First-principles data

cubic Mg14Ag13(110) slab [Pm-3m] by r²SCAN => surface energy 0.94 J m-2
tetragonal Zr4CuGe(201) slab [P4/mcc] by r²SCAN => surface energy 1.93 J m-2
CuAu-ordered In0.5Al0.5As(112) slab [P-4m2] by r2SCAN+rVV10 => surface energy 0.82 J m-2
orthorhombic TaCoSi(210) slab [Pnma], no spin by r²SCAN => surface energy 2.76 J m-2